With r²SCAN+rVV10, we obtain for the (112) VCu3O4 surface (I-42m, No. 121) a specific surface energy of 0.6 J/m².